## Mo2GaC MAX phase (space group P63/mmc)
HSE06 results
density of states N(E) averaged over approximately EF ± 0.2 eV: 0.433 states/eV per atom

## V5MnFe4 (space group P4/mmm), -1.5% biaxial strain in the (001) plane
PBEsol+SOC results
net magnetization: 0.28 Bohr magnetons per atom

## Ni3Co2 (space group Cmmm), on the lattice of Rh3Co2
HSE06 results
remark: doubtful: the cell isn't fully relaxed
net magnetization: 1.36 Bohr magnetons per atom

## Li₁₂As₂BiP (space group #44), -3.6% [010] uniaxial strain
PBEsol results
V/N: 16.2 Å³/atom

## CaLaAuSSe₂ (space group #63), at 6 GPa
M08-SO results
theoretical Eg: 4.00 eV

## W₂MoCrN₄ (space group #174)
PET-OMat-S (machine-learned potential) results
compression modulus: 351 GPa

## CaGa₂SSe₃ (space group #1)
r2SCAN results
V/N: 26.0 Å³/atom

## LiRhS2 (space group R-3m)
PBEsol results
elastic constant C13: 43.41 GPa
elastic constant C33: 76.88 GPa
elastic constant C44: 21.30 GPa
Poisson's ratio (Voigt–Reuss–Hill average): 0.307
longitudinal wave speed cL in a polycrystal: 4.978 km s⁻¹
polycrystalline transverse sound velocity: 2.626 km s⁻¹

## δ-VPO₅, +2% [001] uniaxial strain
GW (G0W0@r2SCAN) results
theoretical Eg: 3.87 eV

## V₅AgC₂ (space group #71)
r2SCAN results
D_calc: 6.853 g cm⁻³
avg. NN distance rNN: 2.160 angstrom
cell parameter a: 3.130 angstrom
lattice parameter b: 5.440 angstrom
c-axis lattice parameter: 11.01 angstrom
mean distance between the silver site and the 10 closest atoms: 2.729 angstrom

## ordered In₀.₅Al₀.₅Se (space group #122), at 2 GPa
WC results
theoretical direct gap Eg,dir: 1.498 eV

## GeSnO₃ (space group #221)
TM results
E_form: -1.15 eV/atom